Simulation summary

compound  symmetry  system  functional  result
ordered Hf₀.₅Zr₀.₅TaSe₄  -  neutral Se vacancy defect (next to 1 Ta and 2 Zr) in a sheet, 36-atom cell, from the pure elements  DFT (PBEsol)  formation energy 2.32 eV
Sc₄IrCu₂Al  R-3m  -  AM05  electronic density of states near the Fermi level (within about 0.4 eV) 0.636 states/eV per atom